Calculated properties

Calculations on the (0 1 0) surface of ordered Ga0.8Al0.2As (Cm) (slab thickness = 8.1 Å) with DFT-PBEsol yield a computed energy band gap of 0.96 eV. Measurements on Ga0.8Al0.2As (alloy, F-43m) find a band gap of 1.7 eV (film, host layers of quantum well solar cell).
Calculations on a Ti_i^{0} center in PPt5Ti (P4/mmm) (28-atom supercell) with optB88-vdW yield a DOS near E_F (about ±0.4 eV) of 0.854 states/eV per atom.